Simulation summary

compound & symmetry & method & result \\
\hline
SnCuYTe$_2$Se & Cmcm & r2SCAN + SOC & valence spin splitting 0.00 meV; valence spin splitting coefficient α 0.00 eV Å; conduction spin splitting 0.00 meV; conduction spin splitting coefficient α 0.00 eV Å \\
CsPBr$_3$ & P$\bar{1}$ & r2SCAN + SOC & valence spin splitting 0.00 meV; valence spin splitting coefficient α 0.00 eV Å; conduction spin splitting 0.00 meV; conduction spin splitting coefficient α 0.00 eV Å \\
HgGaSBr & P3m1 & r2SCAN + SOC & valence spin splitting 17 meV; conduction spin splitting 0.00 meV \\
Cs2(N3)Cl & P4/mbm & r2SCAN + SOC & valence spin splitting 0.00 meV; valence spin splitting coefficient α 0.00 eV Å; conduction spin splitting 0.00 meV; conduction spin splitting coefficient α 0.00 eV Å \\